Computed values

Within r2SCAN, La2Ni12Cu5 [R-3m] is found to have a local magnetic moment on La of -0.07 μB.

Ba2AlSi [P2_1/m] was studied in r2SCAN, where its local magnetic moment on Al equals 0.09 μB.

Within r2SCAN, Co2Ni5Rh5 [C2/m] is found to have a local magnetic moment on Co of 2.17 μB.

Within r2SCAN, Eu2Ti2O7 [Fd-3m] is found to have a local magnetic moment on Eu of 5.94 μB.

Rb2AgU2S6 [C2/m] was studied in r²SCAN+rVV10, where its local magnetic moment on U equals 1.56 μB.

Within r²SCAN+rVV10, KBeTiTe3 [P21/m] is found to have a local magnetic moment on Ti of 0.91 μB.

Within r²SCAN+rVV10, La2U2Se9 [Pmma] is found to have a local magnetic moment on U of 2.00 μB.

Fe6CN [R-3] was studied in r2SCAN, where its local magnetic moment on Fe equals 2.37 μB, its local magnetic moment on C equals -0.19 μB and its local magnetic moment on N equals -0.03 μB.